{"formula": "As₄CdGa₂Si", "sg": "I-42m", "xc": "r²SCAN", "formation energy [eV/atom]": -0.32}
{"formula": "Ba₃MnO₉Ta₂", "sg": "P-3m1", "xc": "r²SCAN", "formation energy [eV/atom]": -3.16}
{"formula": "Ca₂MoO₁₂P₂Th", "sg": "I4₁/amd", "xc": "r²SCAN", "formation energy [eV/atom]": -3.04}
{"formula": "Pd3PtB2", "sg": "P21", "xc": "r²SCAN", "formation energy [eV/atom]": -0.30}
{"formula": "Au₄Ta₃W₂", "sg": "I4/mmm", "xc": "r²SCAN", "formation energy [eV/atom]": -0.09}
{"formula": "B₂F₁₄TaY", "sg": "P422", "xc": "r²SCAN", "formation energy [eV/atom]": -3.46}
{"formula": "NaSr2IrO6", "sg": "P21/c", "xc": "r²SCAN", "formation energy [eV/atom]": -1.95}
{"formula": "Cu₂O₅Sc₂", "sg": "Pna2₁", "xc": "r²SCAN+U", "formation energy [eV/atom]": -2.53}